DFT results

## Σ37 (750)[001] symmetric tilt grain boundary in fcc Cu
RPBE results
remark: not checked against measurements
separation work: 2.15 J m⁻²

## the (112) twin boundary in β-Ga2O3
DFT-PBEsol results
remark: not checked against measurements
separation work: 1.54 J m⁻²

## the CsCl-type IrAl(110) / 3.2 O atoms per nm² / CsCl-type IrAl(110) junction, listed from the bottom up, close-packed rows parallel
DFT-PBEsol results
remark: the same calculation in r2SCAN missed its lab check; an idealized interface; the parted faces rebuild
separation energy per unit area at the weakest plane: 3.86 J m⁻²

## C11b MoSi2(110)/N/C11b MoSi2(110) junction with 2.8 N atoms/nm², written bottom/top, parallel close-packed rows
RPBE results
remark: the same calculation in r2SCAN missed its lab check; an idealized interface
separation energy per unit area at the weakest plane: 2.28 J m⁻²

## Σ9 (771)/(-5-57)[1-10] asymmetric tilt grain boundary in diamond-cubic Ge
DFT-HSE06 results
remark: not checked against measurements; a lower structure may exist; may not be converged
separation work: 1.94 J m⁻²

## Σ39 (111) twist grain boundary in diamond-cubic Si
DFT-PBEsol results
remark: not checked against measurements; the cut leaves faces that lie above the crystal's plain ones
separation work: 2.65 J m⁻²

## Σ83 (735)[11-2] symmetric tilt grain boundary in bcc Mo
RPBE results
remark: not checked against measurements; the work of separation may be too high; may not be converged
separation work: 3.82 J m⁻²

## the Σ13 (510)[001] symmetric tilt grain boundary in CsCl-type RuAl
RPBE results
remark: not checked against measurements
separation work: 3.47 J m⁻²

## (411) twin boundary in C11b-structured WSi2
DFT-PBEsol results
remark: not checked against measurements; the cut leaves faces that lie above the crystal's plain ones
separation work: 4.03 J m⁻²

## Σ35 (513)[11-2] symmetric tilt grain boundary in rock-salt TaC
DFT-PBEsol results
remark: not checked against measurements
separation work: 4.31 J m⁻²

## C54-TiSi2(001)/O (15.3 nm⁻²)/C54-TiSi2(001) junction, bottom first and top last, parallel alignment of close-packed rows, a-axis shortest, c-axis longest
DFT-PBEsol results
remark: the same calculation in r2SCAN missed its lab check; an idealized interface; the parted faces rebuild; a lower structure may exist
separation energy per unit area at the weakest plane: 1.19 J m⁻²

## Σ5 (310)[001] symmetric tilt grain boundary in rock-salt ZrN
DFT-r2SCAN results
remark: not checked against measurements
separation work: 2.18 J m⁻²

## (102) twin interface in monoclinic HfO2
DFT-PBEsol results
remark: not checked against measurements
separation work: 1.99 J m⁻²

## contact between two (001) faces of ZrSi2 in the C49 structure with 7.3 fluorine atoms per square nanometer in between, written bottom/top, parallel close-packed rows
DFT-r2SCAN results
remark: this method missed its lab check; an idealized interface; the parted faces rebuild; a lower structure may exist
separation energy per unit area at the weakest plane: 1.10 J m⁻²

## the Σ17 (410)[001] symmetric tilt grain boundary in fluorite NiSi2
DFT-r2SCAN results
remark: not checked against measurements; a lower structure may exist
separation work: 1.93 J m⁻²

## Σ9 (221)[1-10] STGB in fcc Ag
RPBE results
remark: not checked against measurements
separation work: 0.89 J m⁻²

## Σ19 (532)[-111] STGB in CsCl-type NiAl
DFT-PBEsol results
remark: not checked against measurements; may depend on the cell's size
separation work: 3.30 J m⁻²

## the (22-41) twin boundary in WC-type TaN
DFT-r2SCAN results
remark: not checked against measurements
separation work: 3.74 J m⁻²

## interface between fcc Cu(111) and hcp Ru(0001) with 6.8 interfacial carbon atoms per nm², listed bottom to top, common cell with 13:12 surface unit cells, peak strain 1.4%, successive crystals' close-packed directions rotated 16°
RPBE results
remark: the same calculation in r2SCAN missed its lab check; an idealized interface
separation energy per unit area at the weakest plane: 2.04 J m⁻²

## the Σ3 (55-7)/(-1-13)[1-10] asymmetric tilt grain boundary in rock-salt MgO
DFT-r2SCAN results
remark: not checked against measurements
separation work: 2.55 J m⁻²

## (22-43)[1-100] symmetric tilt grain boundary in hcp Re
DFT-PBEsol results
remark: not checked against measurements; may depend on the cell's size
separation work: 6.21 J m⁻²

## the Σ3 (22-1)/(001)[1-10] asymmetric tilt grain boundary in fcc Ir
DFT-PBEsol results
remark: not checked against measurements
separation work: 4.86 J m⁻²

## the Σ3 (7 7 -11)/(-5 -5 13)[1-10] asymmetric tilt grain boundary in fcc Rh
RPBE results
remark: not checked against measurements
separation work: 3.22 J m⁻²

## (31-42) twin interface in Os (hcp)
RPBE results
remark: not checked against measurements
separation work: 4.82 J m⁻²

## contact between two (0001) faces of VSi2 in the C40 structure with 7 chlorine atoms per square nanometer in between, written bottom/top, parallel close-packed rows
DFT-r2SCAN results
remark: this method missed its lab check; an idealized interface
separation energy per unit area at the weakest plane: 0.48 J m⁻²

## (20-25)[1-210] symmetric tilt grain boundary in hcp Ru
DFT-PBEsol results
remark: not checked against measurements
separation work: 5.56 J m⁻²

## BCC W asymmetric tilt GB (Σ3, GB planes (11 11 -4)/(1 1 16), tilt axis [1-10])
RPBE results
remark: not checked against measurements
separation work: 5.40 J m⁻²

## Σ3 (112)[1-10] symmetric tilt grain boundary in bcc Ta
RPBE results
remark: not checked against measurements
separation work: 4.84 J m⁻²

## (321) twin boundary in rutile TiO2
DFT-PBEsol results
remark: not checked against measurements; may depend on the cell's size; a lower structure may exist; the cut leaves faces that lie above the crystal's plain ones; the boundary is a wide layer
separation work: 1.59 J m⁻²

## Σ21 (4-21)[11-2] symmetric tilt grain boundary in fluorite CoSi2
DFT-PBEsol results
remark: not checked against measurements; may include another fault beside the boundary; a lower structure may exist; may depend on the cell's size
separation work: 3.39 J m⁻²

## Σ = 29 [11-2] (423) symmetrical tilt boundary of f.c.c. gold
DFT-r2SCAN results
remark: not checked against measurements
separation work: 1.60 J m⁻²

## Σ13[001](320) symmetrical tilt grain boundary in FCC aluminum
DFT-PBEsol results
remark: not checked against measurements
separation work: 1.87 J m⁻²